First-principles data

With r²SCAN, we obtain for C substituting for B in Fe2AlB2 [Cmmm] (25% C) a DOS near EF (about ±0.4 eV) of 0.271 states/eV per atom, a near-EF spin polarization of -23.20 %, a total magnetic moment per cell of 5.96 μ_B and a maximum spin magnetic moment on a single atom of 1.602 μ_B.